Computed values

In5 Ir3 La2 (Cmc2$_1$, no. 36) / DFT-r2SCAN / occupation n_5d per La atom: 2.2 / E$_F$-referenced center of mass of the occupied La 5d partial DOS: -2.69 eV / occupation n_4f per La atom: 0.2 / E$_F$-referenced center of mass of the occupied La 4f partial DOS: -1.70 eV / occupation n_5d per Ir atom: 8.1 / E$_F$-referenced center of mass of the occupied Ir 5d partial DOS: -2.24 eV